Calculated properties

Q: What does r2SCAN give for a substitutional vanadium impurity at the Cu site in L12 Cu3Au (1 of 24 replaced)?
A: The unit cell dimension a is 3.748 angstrom, the average distance from the impurity site to the 12 nearest atoms is 2.674 angstrom and the atomic volume change ΔΩ/Ω0 is 0.873 %.

Task: estimate the HSE06 result for a neutral Sn-site vacancy (site 2 of 3) in tetragonal ordered Sn0.3125Ge0.6875 [P-4m2, no. 115] (32-atom supercell) (remark: doubtful).
Answer: cell spin magnetic moment 0.248 Bohr magnetons and maximum atom-resolved spin moment 0.013 Bohr magnetons

Task: estimate the PBEsol result for a (100) thin film of InTlSe (roughly 11 angstroms thick, using the ordered phase's crystallographic axes, outermost thallium atoms replaced by potassium).
Answer: average nearest-neighbor distance 2.933 angstrom, thickness excluding van der Waals radii 8.874 angstrom and shortest interatomic distance between a substituted site and the remainder of the film 3.112 angstrom

Task: estimate the HSE06 result for a neutral S vacancy (site 2 of 2) in La5AgS8 [I-4] (28-atom cell).
Answer: computed largest energy gap near the Fermi level 1.518 eV and computed occupied-unoccupied gap 1.518 eV

Q: What does HSEsol give for tetragonal PtRu4Sc5 (101) [P4/mmm, no. 123] (6.2 Å thin film) (remark: doubtful: it includes the strain energy of another functional's geometry)?
A: The E_surf is 2.5 J/m^2.

Q: What does PBEsol give for the (010) surface of Y2IrNi [P21/m] (8.1 Å film)?
A: The DOS near EF (about ±0.2 eV) is 0.658 states/eV per atom.

Task: estimate the PBEsol result for a neutral Sc-on-Zn antisite in Sc4PtZn2Ga [R-3m] (32-atom cell, from the pure elements).
Answer: ΔEf 1.4 eV

Q: What does optPBE-vdW give for N substituting for O in Ba4In2O [P21/m] (1 in 4)?
A: The DOS near EF (about ±0.4 eV) is 0.807 states/eV per atom.

Task: estimate the HSE12s result for Na2CN2 [C2/m].
Answer: computed bandgap 4.4 eV

Task: estimate the MACE-MPA-0 (machine-learned potential) result for tetragonal ordered Ta0.125Nb0.875 (100) [I4/mmm, no. 139] (4.6 Å thin film).
Answer: E_surf 2.0 J/m^2

Task: estimate the r2SCAN result for a neutral Ba-site vacancy in orthorhombic barium zinc oxysulfide [Pca21, no. 29] (32-atom supercell).
Answer: cell spin magnetic moment 2 Bohr magnetons and maximum atom-resolved spin moment 0.427 Bohr magnetons

Task: estimate the PBEsol result for trigonal CdCrO6I (11-20) [P312, no. 149] (5.1 Å thin film) (remark: not the ground state).
Answer: total magnetic moment per atom 0.1 μB per atom